DFT results

(110) BaAl2Si4S12 surface [P4/mcc] / r2SCAN+rVV10 (remark: may be polar) / surface energy 0.4 J/m2
(01-12) Hf2W3Al surface [R-3m] / r2SCAN / work function 4.0 eV
Li6AlTa24Se49 [C2/m] / r2SCAN+D4 / formation energy -1.0 eV/atom
Ca5Au2Sb [I4/mcm], neutral Ca vacancy (V_{Ca}), Ca-rich / r2SCAN / formation energy 0.9 eV
Ca5Si2N6 [C2/m] / an estimate of Ce³⁺'s light (r2SCAN+U ΔSCF and a learned potential's force constants, scaled to measurement) (remark: in a strongly distorted host) / estimated energy of Ce³⁺'s 5d-4f emission 1.70 eV
Zn16Sn8Si8BiP31 [P1] / r2SCAN / formation energy -0.3 eV/atom
LiGaNb2O4 [P6_3/mmc] / HSE06 / density 6.32 g/cm³ / energy above competing phases 54 meV/atom
BaLa5Al2O2 [P4/mmm] / r2SCAN+rVV10 / volume 26 Å³/atom
CaRe2O8 [P-3m1] / r2SCAN+rVV10 / shear modulus 18 GPa / Young's modulus 44 GPa
GeS2 [I-43m] / r2SCAN+rVV10 / magnetic moment 0.0 μB/atom
Pt2CuB [P63/mmc] / r2SCAN / volume 13 Å³/atom
Li2HgAl2S5 [Cm] / HSE06 / calculated least direct gap 3.38 eV
WMoO6 [P-6] / r2SCAN+U / bulk modulus 45 GPa
Rb8PbSn3Te12 [C2] / HSE06+D3 / formation energy -0.8 eV/atom
Ca2Zr3O8 [C2/m] / HSE06 / calculated least direct gap 4.55 eV / density 4.53 g/cm³ / energy above competing phases 84 meV/atom
LaWO4I [Pc] / r2SCAN+U / formation energy -2.6 eV/atom